Simulation summary

Within r2SCAN, IrMnZr [Imma] is found to have an atomic volume of 16.3 Å³ per atom.

potassium stannate (K2SnO3) [Pnma] was studied in r2SCAN, where its Sn s-orbital character of the CBM equals 12.8 %.

TlBi3O4Br2 [Amm2] was studied in HSE06, where its theoretical band-gap energy equals 2.34 eV.

Within r2SCAN+U, MoCu6O8 [R-3] (remark: without scattering by spins) is found to have a lattice thermal conductivity along the a axis at 300 K from the Boltzmann transport equation with r2SCAN+U of 31.49 W m-1 K-1, a lattice thermal conductivity along the b axis at 300 K (BTE, r2SCAN+U) of 31.49 W m-1 K-1, a κ_ph ∥ c (300 K, BTE, r2SCAN with Hubbard U) of 44.77 W m-1 K-1, a largest principal value of the r2SCAN+U BTE lattice thermal conductivity tensor at 300 K of 44.77 W m-1 K-1 and a r2SCAN+U BTE mean phonon thermal conductivity at 300 K neglecting phonon-isotope scattering of 36.54 W m-1 K-1.

Within r2SCAN, Sc3SiN2 [P6_3/mmc] is found to have a modulus of elasticity in shear of 114 GPa and a Young's modulus of 274 GPa.

CuGaSnS4 [I-4] was studied in r2SCAN, where its magnetic moment per atom equals 0.00 Bohr magnetons per atom.

Within PBEsol, SrGeTeO6(2-1-12) surface [P312] is found to have a surface energy of 0.96 J/m^2.

Within r2SCAN, Pd4Th [P4/m] is found to have a formation energy from the elements of -0.80 eV/atom.

Zn2Ge3O8 [P4_332] was studied in r2SCAN, where its κ_L along the highest-κ direction at 300 K (r2SCAN, BTE) equals 10.96 W m-1 K-1.

Within r2SCAN+U, the (0001) surface of BaBi3Fe3TiO12 [R3] (remark: may be polar) is found to have a surface energy of 1.05 J/m^2.

La7Se8 [Fm-3m] was studied in phonons alone in r2SCAN, at 300 K, where its r2SCAN electron mean free path at 300 K equals 6.3 nm.

ScIn3S6 [R3] was studied in AMSET (on r2SCAN's bands), where its μ_n (photodiode) equals 63.8 cm²/(V s) and its photodiode hole mobility μ_h equals 12.8 cm²/(V s).